Calculated properties

With HSE06+D3, we obtain for RhClIBr (C2, No. 5) an avg. distance from I to its 2 NNs of 2.618 Å and an avg. distance from Br to its 2 NNs of 2.483 Å.
With r2SCAN+D3(BJ), we obtain for MgThIBr5 (Cm, No. 8) an avg. distance from I to its 2 NNs of 3.003 Å and an avg. distance from Br to its 2 NNs of 2.774 Å.
With DFT-HSE06, we obtain for TlCdInI5Br (P1) an avg. distance from I to its 2 NNs of 2.958 Å.
With HSE06+D3, we obtain for ScClIBr (C2, No. 5) an avg. distance from I to its 2 NNs of 2.870 Å and an avg. distance from Br to its 2 NNs of 2.656 Å.
Calculations on NbOIBr (P1, No. 1) with r2SCAN+D3(BJ) yield an avg. distance from I to its 2 NNs of 2.830 Å.
Calculations on CaThI6 (C2/m, No. 12) with r2SCAN+D3(BJ) yield an avg. distance from I to its 2 NNs of 3.096 Å.
Calculations on Fr2Na3I3Cl2 (Cm) with DFT-PBEsol yield an avg. distance from I to its 2 NNs of 3.114 Å and an avg. distance from Cl to its 2 NNs of 2.824 Å.
With DFT-r2SCAN, we obtain for Fr3At2IBr3Cl3 (Cm, No. 8) an avg. distance from I to its 2 NNs of 2.643 Å and an avg. distance from At to its 2 NNs of 2.709 Å.